Computed values

At the PBEsol on r2SCAN+rVV10 geometries level, a free-standing (111) slab of polar orthorhombic (Pca21) HfO$_2$ with 5 cation layers (polar axis along c, 4 H$_2$O adsorbed on each surface per 45 Å² cell) (remark: not checked against measurements; includes the effect of the field from its faces' net charge) shows a surface excess energy per unit area relative to the parent crystal and gaseous H$_2$O at 0 K, averaged over both sides of -0.260 J/m^2 and a total energy referenced to the bulk monoclinic (P21/c) crystal and isolated H$_2$O molecules at T = 0 K of -12.8 meV per cation.